Simulation summary

When the gas-phase reaction BiMe2(NHMe) → BiMe2 + NHMe is calculated with PBE0-D3(BJ) (remark: not checked against measurements), the bond dissociation enthalpy at 298 K is 195.6 kJ/mol and the reaction entropy at 298 K and 1 bar is 169 J/(mol K).
When SiH4 on α-SiO2(0001) (quartz) with 9.7 F/nm² (not dissociated, surface concentration 0.70E14 cm-2) is calculated with RPA@PBEsol//r²SCAN+rVV10 (remark: not checked against measurements), the adsorption energy (negative if bound) is -0.10 eV.
We ran LAK on r²SCAN geometries on an O atom (bonded to 3 In and 1 Zn; 3.17 Å from the defect) at an O vacancy holding two H (charge +2; as one H on metal and a hydroxyl; the missing O was bonded to 2 In, 1 Ga and 1 Zn; nearest metals In at 2.1 Å, Zn at 2.2 Å, In at 2.2 Å, Ga at 2.4 Å and Ga at 3.7 Å) in amorphous InGaZnO_x (In/Ga/Zn molar ratio 10/1/1) (remark: such values missed their lab check; a learned potential made the glass; the sign means little, as η is near 1) and found that its quadrupole coupling C_Q of ¹⁷O is -1.63 MHz.
When SnO2 (tetragonal, P42/mnm) with 6.25% P occupancy of the Sn site (1.7×10²¹ cm⁻³) (neutral dopants in a periodic supercell, undoped r2SCAN lattice parameters, without SOC) is calculated with r²SCAN (remark: not checked against measurements; the Fermi level is uncertain), the Fermi level above the conduction band edge is 1.620 eV.
When gaseous Zr(NMe2)2 (name: bis(dimethylamido)zirconium) is calculated with r²SCAN-D4//ωB97X-D3(BJ) (remark: a ground state's spin is unsure), the electronic energy of the triplet relative to the singlet is -0.03 eV.
When vacant O site in amorphous In–Ga oxide (In:Ga = 1:2) (realization no. 1 of the 180-atom cell) is calculated with DD-PBE0 (remark: a learned potential made the glass; not checked against measurements; a lower path may be missing), the long-range migration barrier from the deepest site (charge +2) is 1.49 eV.
We ran binary-encounter-Bethe (BEB) theory on Hartree-Fock orbitals with an ωB97M-V threshold on gaseous IrCp(thf) (name: (cyclopentadienyl)(tetrahydrofuran)iridium) (remark: not checked against measurements; Hartree-Fock's electronic state may differ from DFT's; a ground state's spin is unsure) and found that its electron-impact ionization rate coefficient (Maxwellian electrons, kT = 2 eV) is 3.5e-15 m³/s, its electron-impact ionization rate coefficient (Maxwellian electrons, kT = 3 eV) is 1.5e-14 m³/s, its electron-impact ionization rate coefficient (Maxwellian electrons, kT = 5 eV) is 6.1e-14 m³/s and its electron-impact ionization rate coefficient (Maxwellian electrons, kT = 10 eV) is 2.4e-13 m³/s.
When alpha-lanthanum dicarbide (structure optimized with r2SCAN) is calculated with PBEsol + Boltzmann transport with a constant mean free path (remark: the same calculation in r2SCAN missed its lab check), the ordinary weak-field Hall coefficient at 295 K (negative if electron-like) (field along a) is -2.71 ×10⁻¹⁰ m³/C, the ordinary weak-field Hall coefficient at 295 K (negative if electron-like) (field along c) is -2.84 ×10⁻¹⁰ m³/C and the ordinary weak-field Hall coefficient at 295 K (negative if electron-like) (averaged over directions) is -2.76 ×10⁻¹⁰ m³/C.
We ran B3LYP-D4/C-PCM on the third transition state in the aqueous cleavage of the Si-O bond of SiH-O at a corner of the cage Si4O6, whose other corners bear H (a cluster model of hydrogen silsesquioxane) by OH⁻ (3 further explicit waters, etchant at 1 mol/L, associative path; at this point: Si-O breaks) and found that its Si-O distance (bond to the leaving group) is 2.186 Å and its magnitude of the imaginary frequency is 158 cm-1.
When an unsupported (110) film with a thickness of 0.64 nm, made of AlIr (Pm-3m) (slab of 3 atomic layers, ordered Cl adlayer (7.9 atoms/nm²) on the top surface) is calculated with r²SCAN, the density of states at the Fermi level (per atom of the conductor) is 0.479 states/(eV atom).
When a substitutional Y impurity at the C site (YC) in zincblende silicon carbide is calculated with r²SCAN with HSE06 band edges (remark: a charge may not be stable; less sure for a partly filled d or f shell; this method missed its lab check), the transition level above valence band (+2/+1) is 1.74 eV, the transition level below conduction band (+2/+1) is 0.48 eV, the transition level above valence band (+1/0) is 1.76 eV and the transition level below conduction band (+1/0) is 0.46 eV.
When the etch step CH2F2(g) → CH2F (on 1 Ge) + F (on 1 Ge) (CH2F2 breaking its C-F bond) on bare Ge(100), with buckled dimers (p(2×2)) (1.28 nm² cell) is calculated with HSE06-D3(BJ)//r²SCAN+rVV10 (remark: not checked against measurements), the activation barrier (from the adsorbed state) is 0.93 eV, the transition-state energy (relative to the separated reactants) is 0.66 eV, the reverse barrier is 2.15 eV and the overall barrier (largest rise from any state to a later one) is 0.93 eV.
When tetrakis(dimethylamido)hafnium adsorbed on a full inhibitor layer of methoxytrimethylsilane (bound by SiMe3(OMe) + H* → SiC3H9* + CH4O; 2.5 per nm²), less one molecule per cell, on amorphous HfO2 surface bearing 6.7 OH groups per nm² (1.19 nm² periodic slab, gas held at 10 Pa) is calculated with transition-state theory on HSE06-D3(BJ)//r²SCAN+rVV10 (remark: not checked against measurements; one patch of a glass that a learned potential made; with estimated vibrations), the log10 of the equilibrium fractional coverage by the intact molecule, ignoring reactions (250 °C) is -4.6.
When a 6-atom Co cluster on bare β-Mo2N(001) (no reaction with the surface) is calculated with PBEsol (remark: the same calculation in r2SCAN+rVV10 missed its lab check; the program warned about an electronic state; the flat form isn't level), the energy of the heaped or upright form less the flat-lying form is 0.61 eV.
We ran r²SCAN+rVV10 on Ru on Hf's site in free-standing monolayer 1T-HfS2 (remark: the carrier is lower when delocalised; an unsure charge correction; such values missed their lab check) and found that its transition level above valence band (+2/+1) is -1.09 eV, its transition level below conduction band (+2/+1) is 2.71 eV and its transition level relative to the vacuum level (+2/+1) is -7.79 eV.
When an O atom (neighbours Ga at 1.82 Å (which has 4 O), Ga at 1.89 Å (4 O), Zn at 1.93 Å (4 O); 3.48 Å from the defect) at interstitial H (charge -1; as H on metal; nearest metals Zn at 1.7 Å, Zn at 1.7 Å, Zn at 2.8 Å, Ga at 2.8 Å and Zn at 3.1 Å) in amorphous Ga-Zn oxide (Ga:Zn = 1:2) is calculated with r²SCAN (remark: not checked against measurements; a learned potential made the glass; usually not the lowest form at this charge; without the cell's charged background, about 0.2 eV higher per unit of positive charge; with the core hole its sign may differ), the initial-state O 1s binding-energy shift (relative to its element's mean in the defect-free film) is -0.08 eV and the initial-state O 1s binding-energy shift (relative to the same atom without the defect) is -0.39 eV.